{"compound": "TaAl", "space_group": "P63/mmc, #194", "system": "Ta_{Al}⁰, 36-atom cell", "method": "r²SCAN", "average outward displacement of the defect's nearest neighbors [Å]": 0.021, "maximum atomic displacement in the host lattice [Å]": 0.030}
{"compound": "CdSnSe2", "space_group": "P-1", "system": "neutral Sn vacancy (site 1 of 2), 24-atom cell", "method": "r²SCAN", "average outward displacement of the defect's nearest neighbors [Å]": 0.077, "maximum atomic displacement in the host lattice [Å]": 0.200}
{"compound": "Hf2Ti2GeSi7", "space_group": "C2", "system": "neutral Si vacancy (next to 3 Hf, 5 Si and 2 Ti), 24-atom cell", "method": "r²SCAN", "average outward displacement of the defect's nearest neighbors [Å]": -0.009, "maximum atomic displacement in the host lattice [Å]": 0.072}
{"compound": "Hf2TaMoSi2", "space_group": "Pmc21, #26", "system": "Mo_{Hf}⁰ (9-fold site), 24-atom cell", "method": "r²SCAN", "average outward displacement of the defect's nearest neighbors [Å]": -0.036, "maximum atomic displacement in the host lattice [Å]": 0.068}
{"compound": "RhPd2In4", "space_group": "I4/mmm, #139", "system": "Rh_{Pd}⁰, 28-atom cell", "method": "r²SCAN", "average outward displacement of the defect's nearest neighbors [Å]": -0.029, "maximum atomic displacement in the host lattice [Å]": 0.033}
{"compound": "Ga4Al2PAs5", "space_group": "P1, #1", "system": "V_{Al}⁰ (site 1 of 2), 24-atom cell", "method": "r²SCAN", "average outward displacement of the defect's nearest neighbors [Å]": -0.064, "maximum atomic displacement in the host lattice [Å]": 0.128}
{"compound": "CdZn2Te3", "space_group": "P3m1", "system": "neutral Te vacancy (site 2 of 6), 36-atom cell", "method": "r²SCAN", "average outward displacement of the defect's nearest neighbors [Å]": -0.026, "maximum atomic displacement in the host lattice [Å]": 1.031}
{"compound": "Ta3WCu4Al4", "space_group": "Cm, #8", "system": "Cu_{Al}⁰ (next to 2 Al, 4 Cu and 6 Ta), 36-atom cell", "method": "r²SCAN", "average outward displacement of the defect's nearest neighbors [Å]": -0.022, "maximum atomic displacement in the host lattice [Å]": 0.063}
{"compound": "Y2HfRh2", "space_group": "P4/mbm, #127", "system": "V_{Rh}⁰, 30-atom cell", "method": "r²SCAN", "average outward displacement of the defect's nearest neighbors [Å]": 0.037, "maximum atomic displacement in the host lattice [Å]": 0.213}
{"compound": "CaMg5Y4", "space_group": "P4/mmm, #123", "system": "V_{Y}⁰ (8-fold site), 40-atom cell", "method": "r²SCAN", "average outward displacement of the defect's nearest neighbors [Å]": -0.206, "maximum atomic displacement in the host lattice [Å]": 0.238}
{"compound": "BaRuRhP2", "space_group": "I-4m2, #119", "system": "V_{P}⁰, 25-atom cell", "method": "r²SCAN", "average outward displacement of the defect's nearest neighbors [Å]": 0.035, "maximum atomic displacement in the host lattice [Å]": 0.074}
{"compound": "Pb2AlTaO6", "space_group": "Fm-3m, #225", "system": "V_{Pb}⁰, 30-atom cell", "method": "HSE", "average outward displacement of the defect's nearest neighbors [Å]": 0.064, "maximum atomic displacement in the host lattice [Å]": 0.674}
{"compound": "Cd3ZnTe4", "space_group": "Pmc21, #26", "system": "V_{Te}⁰ (site 1 of 4), 32-atom cell", "method": "r²SCAN", "average outward displacement of the defect's nearest neighbors [Å]": -0.321, "maximum atomic displacement in the host lattice [Å]": 0.900}
{"compound": "In3Ga3SeTe5", "space_group": "Cm, #8", "system": "Ga_{In}⁰ (site 1 of 3), 36-atom cell", "method": "r2SCAN+D3(BJ)", "average outward displacement of the defect's nearest neighbors [Å]": -0.168, "maximum atomic displacement in the host lattice [Å]": 0.211}
{"compound": "Ga6P2AsSb3", "space_group": "P3m1, #156", "system": "V_{Ga}⁰ (next to 3 As and 1 Sb), 36-atom cell", "method": "r²SCAN", "average outward displacement of the defect's nearest neighbors [Å]": -0.186, "maximum atomic displacement in the host lattice [Å]": 0.391}
{"compound": "HfNbIn", "space_group": "I4mm, #107", "system": "Nb_{In}⁰, 27-atom cell", "method": "r²SCAN", "average outward displacement of the defect's nearest neighbors [Å]": -0.036, "maximum atomic displacement in the host lattice [Å]": 0.161}
{"compound": "ScInGa2N4", "space_group": "R-3m", "system": "neutral Ga-on-In antisite, 32-atom cell", "method": "r²SCAN", "average outward displacement of the defect's nearest neighbors [Å]": -0.079, "maximum atomic displacement in the host lattice [Å]": 0.327}
{"compound": "CsKAgSb", "space_group": "Ama2, #40", "system": "V_{K}⁰, 32-atom cell", "method": "GGA-PBEsol", "average outward displacement of the defect's nearest neighbors [Å]": -0.005, "maximum atomic displacement in the host lattice [Å]": 0.729}
{"compound": "VMoP2", "space_group": "P-3m1, #164", "system": "P_{Mo}⁰, 36-atom cell", "method": "r²SCAN", "average outward displacement of the defect's nearest neighbors [Å]": 0.009, "maximum atomic displacement in the host lattice [Å]": 0.104}
{"compound": "TaNbC2", "space_group": "P-1", "system": "neutral Ta vacancy (site 2 of 2), 32-atom cell", "method": "r²SCAN", "average outward displacement of the defect's nearest neighbors [Å]": 0.054, "maximum atomic displacement in the host lattice [Å]": 0.108}
{"compound": "InCr3VTe8", "space_group": "R3m", "system": "neutral Cr-on-Te antisite (next to 3 Cr and 1 In), 26-atom cell", "method": "r²SCAN", "average outward displacement of the defect's nearest neighbors [Å]": 0.128, "maximum atomic displacement in the host lattice [Å]": 0.534}
{"compound": "TiCo2Pt", "space_group": "P4/mmm, #123", "system": "V_{Pt}⁰, 32-atom cell", "method": "r²SCAN", "average outward displacement of the defect's nearest neighbors [Å]": -0.062, "maximum atomic displacement in the host lattice [Å]": 0.073}
{"compound": "V3Pd5", "space_group": "Cmmm", "system": "neutral Pd vacancy (site 3 of 3), 32-atom cell", "method": "r²SCAN", "remark": "doubtful: the cells may be in different spin or electronic states, so their differences needn't come from the stated change", "average outward displacement of the defect's nearest neighbors [Å]": -0.046, "maximum atomic displacement in the host lattice [Å]": 0.153}
{"compound": "Al5NP4", "space_group": "I-4, #82", "system": "V_{Al}⁰ (next to 4 P), 30-atom cell", "method": "HSE", "average outward displacement of the defect's nearest neighbors [Å]": -0.087, "maximum atomic displacement in the host lattice [Å]": 0.089}
{"compound": "YZr2Ni9", "space_group": "P4/mmm", "system": "neutral Y vacancy, 48-atom cell", "method": "r²SCAN", "average outward displacement of the defect's nearest neighbors [Å]": -0.180, "maximum atomic displacement in the host lattice [Å]": 0.265}
{"compound": "MgHfO3", "space_group": "R-3, #148", "system": "Hf_{Mg}⁰, 40-atom cell", "method": "r²SCAN", "average outward displacement of the defect's nearest neighbors [Å]": 0.019, "maximum atomic displacement in the host lattice [Å]": 0.142}
{"compound": "AlB6P5As2", "space_group": "Cm, #8", "system": "V_{As}⁰ (next to 1 B), 42-atom cell", "method": "r²SCAN", "average outward displacement of the defect's nearest neighbors [Å]": 0.086, "maximum atomic displacement in the host lattice [Å]": 0.377}
{"compound": "Sr5Ge2Sb", "space_group": "Fmmm, #69", "system": "Ge_{Sb}⁰, 32-atom cell", "method": "r²SCAN", "average outward displacement of the defect's nearest neighbors [Å]": -0.056, "maximum atomic displacement in the host lattice [Å]": 0.093}
{"compound": "CaLa6Te8", "space_group": "I4/mmm, #139", "system": "Ca_{La}⁰, 30-atom cell", "method": "r²SCAN", "average outward displacement of the defect's nearest neighbors [Å]": -0.039, "maximum atomic displacement in the host lattice [Å]": 0.051}
{"compound": "Ti2V2C3N", "space_group": "R-3m", "system": "neutral V-on-Ti antisite, 32-atom cell", "method": "r²SCAN", "average outward displacement of the defect's nearest neighbors [Å]": -0.018, "maximum atomic displacement in the host lattice [Å]": 0.060}
{"compound": "FrNiBr3", "space_group": "P63/mmc", "system": "neutral Br-on-Ni antisite, 30-atom cell", "method": "r²SCAN", "average outward displacement of the defect's nearest neighbors [Å]": 0.346, "maximum atomic displacement in the host lattice [Å]": 0.398}
{"compound": "BaAuP", "space_group": "P-3m1, #164", "system": "V_{Ba}⁰, 54-atom cell", "method": "r²SCAN", "average outward displacement of the defect's nearest neighbors [Å]": -0.005, "maximum atomic displacement in the host lattice [Å]": 0.113}